First-principles data

orthorhombic CaO₂ (Pna2₁), biaxial ε∥ = -2%, (001) plane; PET-OMat-S+D3(BJ) (machine-learned potential); mean atomic volume: 12.2 Å³ per atom
tetragonal LaIrGeN (P4/nmm); hybrid DFT (HSE06); E_f: -1.01 eV atom⁻¹
TiPtZn (P4/nmm); DFT (PBEsol) (remark: without LO-TO splitting); maximum zone-center phonon frequency (no LO-TO splitting): 282 cm-1
rhombohedral In₂Ga₂AsP₃ (R3m); r2SCAN0; computed minimum direct band gap: 1.630 eV